Simulation summary

RPBE gives the P_Si substitutional defect at the Σ11 (113) symmetric [1-10]-tilt grain boundary in fluorite NiSi2 (one impurity atom per 0.72 nm²) (remark: not checked against measurements) an energy change on moving the solute from a substitutional site in bulk NiSi2 to the most stable segregation site of -0.55 eV.
ωB97M-V//PBE0-D3(BJ) gives the gas-phase reaction Zn(NMe2)(OH) → Zn(OH) + NMe2 (remark: not checked against measurements) a reaction enthalpy for bond cleavage at 298 K of 279.9 kJ mol⁻¹, a ΔG (298 K, 1 bar) of 230 kJ mol⁻¹, a ΔG (500 K, 1 bar) of 196 kJ mol⁻¹ and a ΔG (700 K, 1 bar) of 163 kJ mol⁻¹.
RPBE//rev-vdW-DF2 gives the (101) surface of ZrAl3 (space group I4/mmm) (outer planes as cut: Al/Al/Al/Al at depths of 0.0/0.5/1.0/1.5 Å, number 2 by rising energy of 2 such terminations, which differ deeper down, axes: 4.0 × 4.0 × 17.3 Å) (remark: not checked against measurements) a specific surface energy (at mid-range chemical potentials) of 1.53 J m⁻².
vdW-DF2 predicts that acetylacetone (enol) adsorbed on bare TiN(111), ending in Ti (molecularly adsorbed at 1.08 per nm²) (remark: the same calculation in r2SCAN+rVV10 missed its lab check; at best metastable, as a reacted form is lower in r2SCAN+rVV10) has an E_ads (negative for stable adsorption) of -3.40 eV.
DD-PBE0 on HSE06 geometries gives a Pt(Si) center in α-quartz silicon dioxide (space group P3_221) (charge 0, spin 1, about C2 symmetry, nucleus: Pt with 4 O at 1.87 to 1.89 Å, part of the defect and with the most spin) (remark: transition-metal guests' couplings missed their lab check; the orbital term is left out, and may be large) a b(¹⁹⁵Pt) (A∥ = a_iso + 2b) of 70.1 MHz.
HSE06 on r2SCAN geometries gives an O atom (bonded to 1 In, 1 Ga and 1 Zn at 1.83 to 2.18 Å) in a-In–Ga–Zn–O with cation ratio In:Ga:Zn = 1:1:4 (non-defective cell, melt-quench realization 2) (remark: such values missed their lab check; a learned potential made the glass) a C_Q (e²qQ/h) of ¹⁷O of 5.42 MHz.
PBEsol on r2SCAN geometries predicts that interstitial Ti in HfN (space group Fm-3m) (remark: not checked against measurements) has an E_sol(Ti) vs. bulk Ti of 9.15 eV.
one-shot HSE06 on r2SCAN+rVV10 orbitals and geometries gives a free-standing (101) film of 6 cation layers cut from tetragonal (P42/nmc) Hf0.5Zr0.5O2 (indexed on a 3.6 × 3.6 × 5.2 Å cell, Hf and Zr in alternate planes, bare, doped with 1 Ge for Hf per 45 Å² cell, dopants in the second cation layer) (remark: not checked against measurements; the k-mesh can miss a band edge) an ionisation energy at the face closer to the dopants of 7.97 eV, an ionization energy (IE) on the side opposite the dopants of 7.89 eV, an electron affinity of the surface near the dopants of 2.39 eV, an E_vac − E_CBM at the far surface of 2.31 eV and a calculated bandgap (counting any surface states) of 5.58 eV.
a mean-field microkinetic model on r2SCAN+rVV10//rev-vdW-DF2 (worse than guessing on published processes) gives the TiBr4/SiH4/H2 thermal ALD process for TiSi2 on Si-terminated C54 TiSi2(111) (doses: 10 Pa for 2 s then 100 Pa for 10 s then 100 Pa for 10 s, with 5 s purges) (remark: this model missed its lab check; some by-products' volatility is assumed; saturation is unsure, as dense layers rebuild the surface; self-limited growth) a net growth per cycle (GPC) of Si at 300 °C of 1.7 atoms/nm², a net growth per cycle (GPC) of Ti at 300 °C of 0.85 atoms/nm², a net growth per cycle (GPC) of Si at 400 °C of 4.3 atoms/nm² and a net growth per cycle (GPC) of Ti at 400 °C of 2.1 atoms/nm².
HSE06 on r2SCAN+rVV10 geometries predicts that antipolar orthorhombic (Pbca) HfO2 with La on 3.12% of the cation sites, Sc on 3.12% of the cation sites and compensating vacancies on 1.56% of the O sites (stress-free, one quasi-random Hf30LaScO63 cell) (remark: not checked against measurements) has a highest occupied electronic level measured from that of the polar Pca2_1 structure, with energies lined up at the anions of -0.08 eV and a ΔEC relative to the polar Pca21 phase (aligned at the anions) of 0.13 eV.
scalar-relativistic r2SCAN gives the magnesium–platinum neutral-atom pair in isolation (lowest-lying state found, measured from the free-atom dissociation limit) (remark: not checked against measurements) an interatomic potential energy U(r) at r = 0.6 Å of 761.2 eV, an interatomic potential energy U(r) at r = 0.7 Å of 448.7 eV and an interatomic potential energy U(r) at r = 0.8 Å of 275.3 eV.
transition-state theory on optB88-vdW//r2SCAN+rVV10 gives the reaction [CH2O]* + Mo(cht)(CO)3 → [CH2O]Mo(cht)(CO)2* + CO (Mo(cht)(CO)3 = tricarbonyl(cycloheptatriene)molybdenum) at a full inhibitor layer of trimethoxy(propyl)silane (bound by Si(nPr)(OMe)3 → SiC5H13O2* + CH2O* + ½ H2; 2.0 per nm²) on clean (110) surface of tungsten (1.48 nm² supercell, gas pressure 10 Pa) (remark: not checked against measurements; from a constrained structure, not a true saddle; the constraint may raise the top; with estimated vibrations) a log10(k/s⁻¹) from the adsorbed state at 250 °C of -10.4.